Simulation summary

When trigonal CaZn2As2 (calcium zinc arsenide) in P-3m1, no. 164 is calculated with hybrid DFT (HSE06), the theoretical band gap is 1.29 eV.
When tetragonal Y2Pt4AlSn3 intermetallic in P-4m2, no. 115 is calculated with DFT (r2SCAN), the field gradient Vzz (Y) is 3.17 ×10²¹ V/m², the field gradient's asymmetry (Y) is 0.49, the field gradient Vzz (Al) is -0.92 ×10²¹ V/m², the field gradient's asymmetry (Al) is 0.00, the quadrupole coupling size (Al) is 3.26 MHz and the highest NQR line (Al) is 0.979 MHz.
When orthorhombic La2EuB2N4 in Immm, no. 71 is calculated with DFT (r2SCAN), the magnetisation is 0.61 T and the spin polarisation at Fermi level is 75 %.
When orthorhombic Ca2Ni5Zn5 intermetallic in Pmmm, no. 47 is calculated with DFT (r2SCAN), the plasma frequency is 4.57 eV, the rms Fermi velocity is 5.15 ×10⁵ m/s, the resistivity times mean free path is 13.1 ×10⁻¹⁶ Ω m², the lowest plasma frequency is 3.20 eV, the highest plasma frequency is 6.46 eV and the resistivity times mean free path along best axis is 7.42 ×10⁻¹⁶ Ω m².
We ran DFT (r2SCAN) on monoclinic Y2CuGe2O8 in Cm, no. 8 and found that its mean electron effective mass is 22.00 m_e.
We ran DFT (r2SCAN) on tetragonal Cu4Te5O12Cl4 in P4/n, no. 85 and found that its nearest neighbours (Te–O) is 1.88 Å, its nearest neighbours (Cu–O) is 1.92 Å and its nearest neighbours (Cu–Cl) is 2.24 Å.
When wadeite-type K2HfSi3O9 is calculated with DFT (r2SCAN), the field gradient Vzz (K) is 2.82 ×10²¹ V/m², the field gradient's asymmetry (K) is 0.00, the quadrupole coupling size (K) is 4.12 MHz, the highest NQR line (K) is 2.06 MHz, the field gradient Vzz (Hf) is -3.33 ×10²¹ V/m² and the field gradient's asymmetry (Hf) is 0.00.
When SrPt4Bi in F-43m is calculated with DFT (r2SCAN), the nearest neighbours (Pt–Pt) is 2.74 Å, the nearest neighbours (Pt–Bi) is 3.21 Å and the nearest neighbours (Sr–Pt) is 3.22 Å.